DFT results

Compound; Symmetry; System; Functional; Remark; Result
ZnCaAsCl; R-3m; -; HSEsol; -; "calculated direct gap E_g,dir 1.717 eV; orientationally averaged effective hole mass (harmonic average) 0.318 m_e"
PtTe(101) surface; P4_2/mmc; 3.4 Å slab; HISS+SOC; doubtful; calculated direct gap E_g,dir 0.584 eV
Al3InP2As2(11-20) surface; R3m; 10.0 Å slab; HSE12+SOC; -; calculated direct gap E_g,dir 2.131 eV
ZnMg4Se5(100) surface; I-4m2; 8.3 Å slab; HSE06; -; calculated direct gap E_g,dir 3.508 eV
BiCa2Sb(11-20) surface; R3m; 7.3 Å slab; HSE06; -; calculated direct gap E_g,dir 0.585 eV
PbCs2Cl2At2(100) surface; I4/mmm; 5.7 Å slab; HSE06; -; calculated direct gap E_g,dir 3.683 eV
TiZrThO6; Cm; -; HISS; -; calculated direct gap E_g,dir 5.910 eV
TiCaN2(100) surface; Pmmn; 3.6 Å slab; HSE06; -; calculated direct gap E_g,dir 3.218 eV
SnZrS4; P2_1; -; HSE12; -; calculated direct gap E_g,dir 1.908 eV
Cd2STe; Pmn21; (100) surface, 8.7 Å film; r2SCAN; -; calculated direct gap E_g,dir 1.978 eV
SrAl2Ge2O8; P-3; -; sX-LDA; -; calculated direct gap E_g,dir 5.578 eV
PbBaF6(11-20) surface; R-3; 11.1 Å slab; sX-LDA; -; calculated direct gap E_g,dir 5.331 eV
NaO; Cmce; (110) surface, 6.4 Å film; r²SCAN+D3(BJ)-ATM; -; calculated direct gap E_g,dir 2.575 eV
RbCl3(100) surface; P-1; 11.0 Å slab; PBEsol; -; calculated direct gap E_g,dir 2.292 eV
Ca6SeTe5; C2/m; -; HSE06; -; "calculated direct gap E_g,dir 3.042 eV; orientationally averaged effective hole mass (harmonic average) 0.347 m_e"
LaBaNO(11-20) surface; R3m; 9.4 Å slab; r2SCAN; -; calculated direct gap E_g,dir 1.168 eV